First-principles data

Compound; System; Theory; Remark; Inclination of the molecular tails to the surface normal [deg]
bare Ni(111); ordered monolayer of the phosphonic acid C11H25O4P (R-PO(OH)2 → RPO3H* + ½ H2, R = 11-hydroxyundecyl), 3.21 molecules per nm², 1 per cell; rev-vdW-DF2; "this kind of calculation missed its lab check; such tilts were far too large"; 57